A neutral cesium vacancy in GaCsSe2 [C2/c] (supercell size: 32 atoms, reference: pure elements) was studied in PET-OMat-S (machine-learned potential), where its formation energy equals 2.7 eV.
Within r²SCAN, the Cu2SrSiS4 (100) surface [I-42m] (12.3 Å thick film) is found to have an electron affinity of 3.1 eV.
A neutral vanadium vacancy in V2Ti [Fd-3m] (supercell size: 24 atoms, chemical potential limit: Ti-rich) was studied in r²SCAN, where its formation energy equals 0.9 eV.
AgGaTe2 [P21/c] was studied in HSE, where its mean distance from Ga to its 4 nearest neighbours equals 2.645 Å.